Simulation summary

| Compound | Space group | System | Method | Remark | Result |
|---|---|---|---|---|---|
| Heusler NbCo2Al | Fm-3m | Cu substituting for Co, 25% Cu | WC | - | density of states within about 0.4 eV of the Fermi energy 0.542 states/eV per atom; spin polarization around the Fermi energy -5.62 %; total spin magnetic moment of the cell 2.289 μ_B; largest on-site spin moment 1.155 μ_B |
| Ca$_{2}$Rh$_{3}$Al | R$\bar{3}$m, No. 166 | neutral missing aluminum atom, 24-atom simulation cell | r2SCAN | - | density of states within about 0.4 eV of the Fermi energy 0.637 states/eV per atom |
| D019 Ti$_{3}$Sn | P6$_{3}$/mmc, No. 194 | gallium substituting for tin, 1 in every 6 substituted | vdW-DF2 | - | density of states within about 0.4 eV of the Fermi energy 1.357 states/eV per atom |
| Ti$_{10}$Al$_{3}$Sb$_{3}$ | P$\bar{6}$2m, No. 189 | neutral missing antimony atom, 32-atom simulation cell | r2SCAN | - | density of states within about 0.4 eV of the Fermi energy 0.923 states/eV per atom |
| WPd$_{12}$ | Im$\bar{3}$, No. 204 | - | HSEsol | - | density of states within about 0.4 eV of the Fermi energy 0.710 states/eV per atom |
| Ti$_{2}$CoPd | P4/mmm, No. 123 | tantalum substituting for titanium, 1 in every 16 substituted | PBEsol | - | density of states within about 0.4 eV of the Fermi energy 1.127 states/eV per atom; spin polarization around the Fermi energy 3.74 %; largest on-site spin moment 0.226 μ_B |
| CaCoC | P4/nmm | - | LDA | - | density of states within about 0.4 eV of the Fermi energy 0.426 states/eV per atom |
| La$_{3}$ZnO | Imma, No. 74 | neutral missing oxygen atom, 30-atom simulation cell | r2SCAN+rVV10 | - | density of states within about 0.4 eV of the Fermi energy 0.758 states/eV per atom |
| CuTi$_{2}$Sb$_{3}$ | P$\bar{4}$m2, No. 115 | tin substituting for antimony (5-fold site), 1 in every 12 substituted | r2SCAN+SOC | - | density of states within about 0.4 eV of the Fermi energy 0.688 states/eV per atom |
| ZrMoS$_{4}$ | P$\bar{3}$m1, No. 164 | - | r2SCAN+rVV10 | - | density of states within about 0.4 eV of the Fermi energy 0.227 states/eV per atom |
| Ba5InAl5 | P-6m2 | - | MS-B86bl | - | density of states within about 0.4 eV of the Fermi energy 0.635 states/eV per atom |
| SrZn2Al6 | P4/mmm | Ca substituting for Sr, 1 in 4 | r2SCAN+SOC | doubtful | density of states within about 0.4 eV of the Fermi energy 0.376 states/eV per atom |
| CoGa$_{5}$ | I4/mcm, No. 140 | neutral missing cobalt atom, 24-atom simulation cell | r2SCAN | - | density of states within about 0.4 eV of the Fermi energy 0.329 states/eV per atom |
| Ir$_{5}$Sn$_{7}$ | I4mm, No. 107 | - | sX-LDA | - | density of states within about 0.4 eV of the Fermi energy 0.323 states/eV per atom |
| Nb2VO6 | P42/mnm | - | r2SCAN | not the ground state | density of states within about 0.4 eV of the Fermi energy 0.274 states/eV per atom; spin polarization around the Fermi energy 72.05 %; largest on-site spin moment 2.029 μ_B |
| Mn3Si | Fm-3m | Sb substituting for Mn (next to 8 Mn), 1 in 24 | r2SCAN | doubtful | density of states within about 0.4 eV of the Fermi energy 0.552 states/eV per atom; spin polarization around the Fermi energy 97.50 %; total spin magnetic moment of the cell 6 μ_B; largest on-site spin moment 3.203 μ_B |